{"compound": "SrNiPdAs2 (strontium nickel palladium arsenide)", "space_group": "I-4m2, tetragonal", "method": "DFT (r2SCAN)", "4d-projected local density of states at the Fermi level per eV per strontium atom": 0.28, "3d-projected local density of states at the Fermi level per eV per nickel atom": 0.77, "4d-projected local density of states at the Fermi level per eV per palladium atom": 0.30, "4s-projected local density of states at the Fermi level per eV per arsenic atom": 0.038, "4p-projected local density of states at the Fermi level per eV per arsenic atom": 0.34}
{"compound": "TaMoC (tantalum molybdenum carbide)", "space_group": "P3m1, trigonal", "method": "DFT (r2SCAN)", "5d-projected local density of states at the Fermi level per eV per tantalum atom": 0.38, "4d-projected local density of states at the Fermi level per eV per molybdenum atom": 0.57, "2p-projected local density of states at the Fermi level per eV per carbon atom": 0.058}
{"compound": "intermetallic VCoPt3", "space_group": "C2/c, monoclinic", "method": "DFT (r2SCAN)", "3d-projected local density of states at the Fermi level per eV per vanadium atom": 1.21, "3d-projected local density of states at the Fermi level per eV per cobalt atom": 0.80, "5d-projected local density of states at the Fermi level per eV per platinum atom": 0.40}
{"compound": "Mn12Ge4N3", "space_group": "P4/m, tetragonal", "method": "DFT (r2SCAN)", "3d-projected local density of states at the Fermi level per eV per manganese atom": 0.61, "4s-projected local density of states at the Fermi level per eV per germanium atom": 0.023, "4p-projected local density of states at the Fermi level per eV per germanium atom": 0.32, "2p-projected local density of states at the Fermi level per eV per nitrogen atom": 0.11}
{"compound": "Pu2ClF4", "space_group": "R-3m, rhombohedral", "method": "r2SCAN+U", "6d-projected local density of states at the Fermi level per eV per plutonium atom": 0.045, "5f-projected local density of states at the Fermi level per eV per plutonium atom": 3.53, "3p-projected local density of states at the Fermi level per eV per chlorine atom": 0.024, "2p-projected local density of states at the Fermi level per eV per fluorine atom": 0.024}
{"compound": "intermetallic La3Pt4Al4", "space_group": "Immm, orthorhombic", "method": "DFT (r2SCAN)", "5d-projected local density of states at the Fermi level per eV per lanthanum atom": 0.65, "4f-projected local density of states at the Fermi level per eV per lanthanum atom": 0.071, "5d-projected local density of states at the Fermi level per eV per platinum atom": 0.13, "3p-projected local density of states at the Fermi level per eV per aluminum atom": 0.34}
{"compound": "intermetallic V2Ru3Ga", "space_group": "P4/mmm, tetragonal", "method": "DFT (r2SCAN)", "3d-projected local density of states at the Fermi level per eV per vanadium atom": 1.21, "4d-projected local density of states at the Fermi level per eV per ruthenium atom": 0.42, "4s-projected local density of states at the Fermi level per eV per gallium atom": 0.021, "4p-projected local density of states at the Fermi level per eV per gallium atom": 0.048}
{"compound": "intermetallic Gd2Co2Hg", "space_group": "Cmmm, orthorhombic", "method": "DFT (r2SCAN)", "5d-projected local density of states at the Fermi level per eV per gadolinium atom": 0.61, "4f-projected local density of states at the Fermi level per eV per gadolinium atom": 0.027, "3d-projected local density of states at the Fermi level per eV per cobalt atom": 0.63, "5d-projected local density of states at the Fermi level per eV per mercury atom": 0.022}